Calculated properties

Crystal  Symmetry  System  Functional  Cell volume per atom [Å^3/atom]
As4Se3  R-3m  pressurized to 4.5 GPa  MACE-MPA-0+D3(BJ) (machine-learned potential)  20.7
Sr2YAgTe4  P2/m  -  r2SCAN+SOC  33.3